First-principles data

In2Te5 (I4/m); PBE+D3(BJ); shear modulus (VRH average): 16.49 GPa; E_VRH: 39.79 GPa; elastic stiffness coefficient c11: 47.00 GPa; elastic stiffness coefficient c12: 6.86 GPa; elastic stiffness coefficient c13: 9.57 GPa; elastic stiffness coefficient c33: 58.63 GPa